Calculated properties

monoclinic Se8Sn3Ti (space group P2/m, monoclinic), +3.6% [100] uniaxial strain, lateral dimensions fixed | r²SCAN+D3(BJ) (remark: without LO-TO splitting) | maximum zone-center phonon frequency (no LO-TO splitting): 269 cm⁻¹